Calculated properties

cubic yttrium oxide, point defect Mnᵢ | DFT-HSE06 (remark: a lower state may be missing; less sure for a partly filled d or f shell; the host's gap may be too narrow; this method missed its lab check) | transition level ε(4+/3+) measured from the VBM: 1.08 eV | transition level ε(4+/3+) measured down from the CBM: 4.57 eV | transition level ε(3+/2+) measured from the VBM: 1.75 eV | transition level ε(3+/2+) measured down from the CBM: 3.90 eV | transition level ε(2+/+) measured from the VBM: 4.21 eV | transition level ε(2+/+) measured down from the CBM: 1.45 eV
α-alumina (R-3c, #167), point defect Zr_Al, total magnetization (μB): 1 for q = 0, 2 for q = -1 | DD-r²SCAN | transition level ε(0/−) measured from the VBM: 8.42 eV | transition level ε(0/−) measured down from the CBM: 1.73 eV
monoclinic HfO2 (P21/c), Ti on Hf's site next to interstitial H, net spin 0 μB at charge -1 and 1 μB at charge -2, in a metastable form at charge -1 | DFT-r2SCAN (remark: one charge is never the lowest (negative U); the pair isn't bound at some charges; this method missed its lab check) | transition level ε(−/2−) measured from the VBM: 3.49 eV | transition level ε(−/2−) measured down from the CBM: 1.10 eV
aluminum nitride, Si_Al–V_Al center, total magnetization (μB): 2 for q = 0, 1 for q = -1 | HISS (remark: this method missed its lab check) | transition level ε(0/−) measured from the VBM: 2.51 eV | transition level ε(0/−) measured down from the CBM: 4.11 eV
zinc-blende GeSi (F-43m), K on Ge's site | DFT-HSE06 (remark: not converged with the cell's size; a charge may not be stable) | transition level ε(+/0) measured from the VBM: 0.00 eV | transition level ε(+/0) measured down from the CBM: 1.09 eV
Mg₃CdTe₄ (P-43m, #215), point defect Re_Mg, chemically ordered alloy | DD-RSH-CAM (remark: spin-orbit coupling matters here, and is left out; less sure for a partly filled d or f shell) | transition level ε(2+/+) measured from the VBM: 0.44 eV | transition level ε(2+/+) measured down from the CBM: 2.92 eV | transition level ε(+/0) measured from the VBM: 1.08 eV | transition level ε(+/0) measured down from the CBM: 2.28 eV
cubic strontium titanate, point defect Li_Ti | DFT-HSE06 (remark: the host's gap is unsure) | transition level ε(+/0) measured from the VBM: 0.81 eV | transition level ε(+/0) measured down from the CBM: 2.52 eV
BiSbTe₃ (P2/m, #10), point defect Ca_Sb, chemically ordered alloy | DD-RSH-CAM + a hydrogenic model with r²SCAN's band mass (remark: an unsure finite-size correction; spin-orbit coupling matters here, and is left out; this method missed its lab check) | transition level ε(0/−) measured from the VBM: 0.00 eV | transition level ε(0/−) measured down from the CBM: 0.47 eV
monoclinic ZrO2 (P21/c), Tc on Zr's site, net spin 2 μB at charge -3 and 1 μB at charge -4, in a metastable form at charge -3 | HISS (remark: one charge is never the lowest (negative U); this method missed its lab check) | transition level ε(3−/4−) measured from the VBM: 5.69 eV | transition level ε(3−/4−) measured down from the CBM: 0.45 eV
free-standing 2H-MoTe₂ monolayer with W at the Te site | r²SCAN+rVV10 + spin-orbit coupling (remark: such values missed their lab check) | transition level ε(0/−) measured from the VBM: 0.77 eV | transition level ε(0/−) measured down from the CBM: 0.27 eV | CTL (0/-1) w.r.t. vacuum: -4.17 eV | transition level ε(−/2−) measured from the VBM: 1.55 eV | transition level ε(−/2−) measured down from the CBM: -0.51 eV | CTL (-1/-2) w.r.t. vacuum: -3.40 eV
Ga₃AlP₄ (P-43m, #215), point defect Ni_Al, chemically ordered alloy | DFT-HSE06 (remark: less sure for a partly filled d or f shell; this method missed its lab check) | transition level ε(0/−) measured from the VBM: 0.55 eV | transition level ε(0/−) measured down from the CBM: 1.74 eV | transition level ε(−/2−) measured from the VBM: 1.68 eV | transition level ε(−/2−) measured down from the CBM: 0.60 eV
4H-SiC (P63mc), vanadium (V, which isn't a vacancy) on Si's site next to interstitial C, in its lowest form at each charge | DFT-HSE06 (remark: the spin is unsure; not checked against measurements) | transition level ε(+/0) measured from the VBM: 1.27 eV | ∂(ε(+1/0) − E_VBM)/∂P: 8 meV/GPa | linear pressure coefficient of E_CBM − ε(+1/0): -5 meV/GPa
a vacancy of B beside O on N's site in free-standing monolayer h-BN | DFT-HSE06 (remark: an unsure charge correction; such values missed their lab check) | transition level ε(−/2−) measured from the VBM: 6.23 eV | CTL (-1/-2) w.r.t. vacuum: -0.34 eV
adatom of Cl on free-standing monolayer ZrNCl (β) | DFT-HSE06 (remark: such values missed their lab check) | transition level ε(0/−) measured from the VBM: 2.58 eV | transition level ε(0/−) measured down from the CBM: 0.31 eV | CTL (0/-1) w.r.t. vacuum: -4.84 eV
gallium phosphide, point defect Zr_Ga, total magnetization (μB): 0 for q = +1, 1 for q = 0 | DD-r²SCAN | transition level ε(+/0) measured from the VBM: 1.32 eV | transition level ε(+/0) measured down from the CBM: 1.03 eV
alpha-quartz silica (P3₂21, #154), C_O–P_Si center, most stable configuration of each charge state | DD-r²SCAN (remark: not checked against measurements) | transition level ε(+/0) measured from the VBM: 5.08 eV | ∂(ε(+1/0) − E_VBM)/∂P: 10 meV/GPa | linear pressure coefficient of E_CBM − ε(+1/0): 119 meV/GPa